DFT results

| Crystal | Symmetry | Case | Theory | Result |
|---|---|---|---|---|
| IrMoO5 | No. 38 | pressure: 8 GPa | PBEsol | density of states within about 0.2 eV of the Fermi level 0.247 states/eV per atom |
| Mn2IrIn | No. 216 | - | MS-PBEl | density of states within about 0.2 eV of the Fermi level 0.559 states/eV per atom; mean Fermi velocity 4.985 10⁵ m/s; spin polarisation near the Fermi level 8.11 %; largest spin moment on one atom 3.790 μB |